Computed values

Crystal; Space group; Case; Method; Remark; Magnetic moment [μB/atom]
LiSmPd2P2; No. 164; -; PBEsol+SOC; -; 0.91
NiPS3; C2/m; +3% uniaxial strain along [100], other dimensions held; LDA; -; 0.00
Sc2Ru3Co; No. 166; -; LDA; -; 0.00
Rb2MgMnF6; No. 225; spin-polarized, FM; r2SCAN; -; 0.50
CsTiS2; No. 160; -; PBEsol; -; 0.06
Ba3FeTa2O9; No. 164; biaxially strained by -3% in the (0001) plane; r2SCAN+rVV10; -; 0.27
NbCu7; No. 225; biaxially strained by -1.6% in the (001) plane; r2SCAN; doubtful; 0.23
ZrCo5Al2; No. 166; -; r2SCAN+rVV10; doubtful: the run may have ended in a false, metastable or unconverged electronic or spin state; 0.24
CsGdSe2; P63/mmc; on the lattice of CsGdS2; r2SCAN; -; 1.75
Fe3Pd; No. 71; -; PBEsol; -; 2.10
Ni2CrTaO6; No. 146; -; PBEsol; -; 0.30
Ir12Co2Ru; No. 87; -; PBEsol; -; 0.17
Mg6RuS6O2; No. 139; -; HSE03; -; 0.13
NaAc2FeSe6; Fm-3m; -; HISS; -; 0.35
Cu4Co8Sn3Si; No. 166; -; PBEsol; -; 0.02
RbIrSbO6; No. 149; +3.6% shear deformation between [11-20] and [0001]; PBEsol; -; 0.17
Mn3Pt; P-4m2; +4.5% biaxial strain in the (100) plane; LDA; -; 0.00
Ru6Cu2IrCo6; Cm; -; r2SCAN; "not the ground state; doubtful: two programs disagree under PBEsol"; 1.13
Cr3MnSe8; No. 166; -; r2SCAN+rVV10; -; 0.83
C32H22CuN8O4S4; No. 1; at 4 GPa; HSE06+D3(BJ); doubtful: the cell isn't fully relaxed; 0.01
Co4Ga; No. 87; biaxially strained by -3.6% in the (001) plane; optB88-vdW+SOC; -; 0.97
VW4S6Se4; P3m1; -; HISS; -; 0.11
CoNi7; No. 139; -; r2SCAN; -; 0.85
Al4Co5; I4/mmm; -; HSE06; -; 0.86
W2CoAg4Cu; No. 123; using the W2CoPt4Cu cell parameters; PBEsol; -; 0.57
ScCu2O4; I41/a; -; HSE06; -; 0.14
MnC18N5H16O4; No. 2; +4.5% [001] uniaxial strain; mBEEF; -; 0.09
Fe4GaAl5; No. 123; spin-polarized, FM; r2SCAN; -; 0.31
FePSe; Immm; on the lattice of TiPSe; PBEsol; -; 0.43
FeSnAl; I4mm; on the lattice of FeGaAl; r2SCAN+SOC; -; 0.33
Rb2MoOCl5; No. 107; -; r2SCAN; -; 0.11
Mn2N; No. 162; magnetic configuration: parallel; AM05; -; 1.15